Compound & Space group & System & Functional & Remark & Result \\
\hline
Ag$_3$AsCa$_3$P$_2$ & P$\bar{6}$, hexagonal & uniaxial [1$\bar{1}$00] strain of -3% & PET-OMat-S (machine-learned potential) & - & energy relative to the unstrained cell 5.602 meV/atom; uniaxial stress, positive in tension -2.956 GPa \\
rhombohedral F$_3$Fe & R$\bar{3}$c, rhombohedral & applied [11$\bar{2}$0]–[1$\bar{1}$00] shear of +1.12% & MACE-MPA-0 (machine-learned potential) & - & energy relative to the unstrained cell 0.265 meV/atom; shear stress 0.526 GPa \\
B$_2$GeO$_6$Pb & R$\bar{3}$, rhombohedral & (0001) in-plane biaxial strain of -1.5%, no out-of-plane cell relaxation & CHGNet 0.3.0 (machine-learned potential) & - & energy relative to the unstrained cell 5.504 meV/atom; mean in-plane stress, positive in tension -5.113 GPa \\
pyrochlore AgTaO3 & Fd-3m & -1.2% biaxial strain in the (110) plane & GGA-PBE & - & energy relative to the unstrained cell 3.064 meV/atom; mean in-plane stress, positive in tension -2.737 GPa \\
Mg3ZnO4 & R3m & +2% biaxial strain in the (0001) plane & GGA-PBE & - & energy relative to the unstrained cell 8.127 meV/atom; mean in-plane stress, positive in tension 6.693 GPa \\
BaO$_6$SrTi$_2$ & Amm2, orthorhombic & uniaxial [001] strain of -4.5% & GGA-PBEsol & - & energy relative to the unstrained cell 20.52 meV/atom; uniaxial stress, positive in tension -12.67 GPa \\
Ge3Si & P3m1 & -2.25% biaxial strain in the (0001) plane & PET-OMat-S (machine-learned potential) & - & energy relative to the unstrained cell 12.19 meV/atom; mean in-plane stress, positive in tension -3.926 GPa \\
ordered Hf$_{0.8}$Zr$_{0.2}$C & R$\bar{3}$m, rhombohedral & (0001) plane strained biaxially by -2% & PET-OMat-S (machine-learned potential) & - & energy relative to the unstrained cell 15.83 meV/atom; mean in-plane stress, positive in tension -10.46 GPa \\
Al$_5$As$_7$GaIn & Cm, monoclinic & under uniaxial strain of +2% in the [010] direction, other dimensions fixed & PET-OMat-S (machine-learned potential) & - & energy relative to the unstrained cell 3.390 meV/atom; uniaxial stress, positive in tension 2.229 GPa \\
δ-AuSn & - & uniaxial [11$\bar{2}$0] strain of -1% & PET-MAD-S 1.6 (machine-learned potential) & - & energy relative to the unstrained cell 0.436 meV/atom; uniaxial stress, positive in tension -0.585 GPa \\
O$_5$STi & Pnma, orthorhombic & uniaxial [010] strain of +1% & GGA-PBEsol & - & energy relative to the unstrained cell 0.405 meV/atom; uniaxial stress, positive in tension 1.242 GPa \\
low clinoenstatite MgO$_3$Si & - & uniaxial [100] strain of +3.6% & rigid-ion Morse (force field) & - & energy relative to the unstrained cell 7.195 meV/atom; uniaxial stress, positive in tension 6.037 GPa \\
TiZrS4 & P-3m1 & +2.4% biaxial strain in the (0001) plane & PBE+D3(BJ) & - & energy relative to the unstrained cell 10.18 meV/atom; mean in-plane stress, positive in tension 3.647 GPa \\
SeTeTi & P$\bar{3}$m1, trigonal & (0001) in-plane biaxial strain of +2%, no out-of-plane cell relaxation & PBE+D3(BJ) & - & energy relative to the unstrained cell 5.758 meV/atom; mean in-plane stress, positive in tension 2.372 GPa \\
Cs2Sn2Cl3Br3 & P4mm & +0.8% biaxial strain in the (110) plane & PET-OMAD-S+D3(BJ) (machine-learned potential) & - & energy relative to the unstrained cell 0.554 meV/atom; mean in-plane stress, positive in tension 0.317 GPa \\
Co$_2$Ge & Pnma, orthorhombic & (010) in-plane biaxial strain of +2%, no out-of-plane cell relaxation & PET-OMat-S (machine-learned potential) & - & energy relative to the unstrained cell 11.15 meV/atom; mean in-plane stress, positive in tension 7.349 GPa \\
GeHf$_2$O$_8$Sn & Immm, orthorhombic & (100) plane strained biaxially by -0.5% & r2SCAN meta-GGA & - & energy relative to the unstrained cell 0.704 meV/atom; mean in-plane stress, positive in tension -1.954 GPa \\
Cd$_2$MgSe$_6$Zn$_3$ & P31m, trigonal & uniaxial [1$\bar{1}$00] strain of -1.2% & PBE+U & doubtful: it includes the strain energy of another functional's geometry & energy relative to the unstrained cell 3.266 meV/atom \\
CGeSi$_2$ & P3m1, trigonal & (0001) plane strained biaxially by +1% & PET-OMat-S (machine-learned potential) & - & energy relative to the unstrained cell 1.402 meV/atom; mean in-plane stress, positive in tension 1.464 GPa \\
Mg2CdZn2Te5 & Imm2 & -0.75% biaxial strain in the (010) plane & r2SCAN meta-GGA & - & energy relative to the unstrained cell 0.847 meV/atom; mean in-plane stress, positive in tension -0.571 GPa \\
Ge$_5$Sn & I$\bar{4}$m2, tetragonal & under uniaxial strain of +1.5% in the [001] direction, other dimensions fixed & GFN1-xTB (tight binding) & - & energy relative to the unstrained cell 1.707 meV/atom; uniaxial stress, positive in tension 1.427 GPa \\
CsF$_6$HfK & P3m1, trigonal & (0001) plane strained biaxially by +1.2% & GGA-PBEsol & - & energy relative to the unstrained cell 0.287 meV/atom; mean in-plane stress, positive in tension 0.548 GPa \\
CaCu$_2$O$_4$ & I4$_1$/a, tetragonal & (001) plane strained biaxially by -3% & MACE-MPA-0 (machine-learned potential) & - & energy relative to the unstrained cell 13.15 meV/atom; mean in-plane stress, positive in tension -6.526 GPa \\
T1-phase NaNbO$_3$ & Cmcm, orthorhombic & (001) plane strained biaxially by -1.5% & GGA-PBEsol & - & energy relative to the unstrained cell 5.028 meV/atom; mean in-plane stress, positive in tension -4.269 GPa \\
CdZnGa4O8 & F-43m & +3% uniaxial strain along [001], other dimensions held & PET-OMAD-S (machine-learned potential) & - & energy relative to the unstrained cell 6.591 meV/atom; uniaxial stress, positive in tension 6.184 GPa \\
Li$_2$O & Fm$\bar{3}$m, cubic & (111) plane strained biaxially by -0.8% & rigid-ion Morse (force field) & - & energy relative to the unstrained cell 0.794 meV/atom; mean in-plane stress, positive in tension -1.954 GPa \\
HfNbO4 & I41/amd & +1.5% (100) biaxial strain, out-of-plane dimension fixed & PET-OMAD-S (machine-learned potential) & - & energy relative to the unstrained cell 9.187 meV/atom; mean in-plane stress, positive in tension 9.204 GPa \\
Ba2BiTaO6 & R-3 & -2% biaxial strain in the (0001) plane & GGA-PBE & - & energy relative to the unstrained cell 8.863 meV/atom; mean in-plane stress, positive in tension -4.236 GPa \\
Mg10GeBi & C2 & +1.6% biaxial strain in the (001) plane & DFT-LDA & doubtful & energy relative to the unstrained cell 2.595 meV/atom \\
MoS$_2$Te$_2$W & P3m1, trigonal & uniaxial [1$\bar{1}$00] strain of -1.6% & rev-vdW-DF2 & - & energy relative to the unstrained cell 3.087 meV/atom; uniaxial stress, positive in tension -2.792 GPa \\
SnGe3S4 & Pm & +0.5% uniaxial strain along [100] & PET-OMAD-S (machine-learned potential) & - & energy relative to the unstrained cell 0.055 meV/atom; uniaxial stress, positive in tension 0.174 GPa \\
ordered Ga$_{0.75}$Al$_{0.25}$N & Pm, monoclinic & (001) plane strained biaxially by +2% & GGA-PBEsol & - & energy relative to the unstrained cell 10.60 meV/atom; mean in-plane stress, positive in tension 7.541 GPa \\